Simulation summary

| Formula | Space group | Case | Theory | Result |
|---|---|---|---|---|
| Rh2AuGe | Fm-3m, no. 225 | - | DFT-r2SCAN | electronic DOS in a window of about ±0.2 eV centered on the Fermi energy 0.533 states/eV per atom; mean magnitude of the group velocity on the Fermi surface 4.043 10⁵ m/s |
| Pd2Cu2Sn | C2/m, no. 12 | ε_biax = +1% in the (001) plane | DFT-r2SCAN | electronic DOS in a window of about ±0.2 eV centered on the Fermi energy 0.372 states/eV per atom; strain energy 0.717 meV per atom; ⟨σ_∥⟩ (tension positive) 0.743 GPa |
| Ti2MoCo | Fm-3m, no. 225 | - | WC | electronic DOS in a window of about ±0.2 eV centered on the Fermi energy 0.994 states/eV per atom; mean magnitude of the group velocity on the Fermi surface 3.069 10⁵ m/s |
| Cu7Ag | Fm-3m, no. 225 | at the lattice parameters of Pd7Ag | LDA+SOC | electronic DOS in a window of about ±0.2 eV centered on the Fermi energy 0.351 states/eV per atom; stiffness matrix element C11 70.04 GPa; stiffness matrix element C12 35.53 GPa |